DFT results

Calculations on an unsupported (100) thin film of β-phase (C2/m) Ga$_{2}$O$_{3}$ with a thickness of 6 cation layers (indexed on a 12.2 × 3.0 × 5.8 Å cell, 2×1 cell, with 1 × (O added as a peroxide) on each face per 35 Å² cell) with r2SCAN+rVV10 (remark: not checked against measurements; rough) yield a ΔE(S→T) of 3.5 eV.

With r2SCAN+rVV10, we obtain for a vacuum-separated Hf$_{0.5}$Zr$_{0.5}$O$_{2}$ (111) slab containing 5 cation planes and constructed from the non-centrosymmetric orthorhombic structure (space group Pca2_1) (polarized along c, alternating planes of hafnium and zirconium, 2 oxygen per 45 Å² of each face exchanged one-to-one for NH) (remark: not checked against measurements; rough) a ΔE(S→T) of 4.2 eV.

With r2SCAN+rVV10, we obtain for a free-standing (001) film of 6 cation layers cut from brookite (Pbca) TiO2 (indexed on a 9.2 × 5.4 × 5.1 Å cell, with 2 HCl taken up on each face per 50 Å² cell) (remark: not checked against measurements; rough) a ΔE(S→T) of 3.1 eV.

Calculations on a free-standing (011) film of 8 cation layers cut from monoclinic (P21/c) HfO2 (2×1 cell, bare) with r2SCAN+rVV10 (remark: not checked against measurements; rough) yield a ΔE(S→T) of 4.5 eV.

Calculations on a vacuum-separated ZrO$_{2}$ (100) slab containing 8 cation planes and constructed from the tetragonal structure (space group P42/nmc) (hkl for a 3.6 × 3.6 × 5.2 Å cell, 1 O_ads (peroxo) per 37 Å² cell per side) with r2SCAN+rVV10 (remark: not checked against measurements; only metastable; rough) yield a ΔE(S→T) of 3.9 eV.

With r2SCAN+rVV10, we obtain for a freestanding ZnO thin film with (10$\bar{1}$0) orientation and 6 cation layers derived from the wurtzite structure (P63mc) (1 added O per 34 Å² on each face, bound as peroxide, 2×1 supercell) (remark: not checked against measurements; rough) a ΔE(S→T) of 2.2 eV.

Calculations on a free-standing α-Al$_{2}$O$_{3}$(01$\bar{1}$2) thin film (corundum, R$\bar{3}$c, 8 cation layers) (hkl for a 4.8 × 4.8 × 13.0 Å cell, 1 O_ads (peroxo) per 24 Å² cell per side) with r2SCAN+rVV10 (remark: not checked against measurements; rough) yield a ΔE(S→T) of 3.1 eV.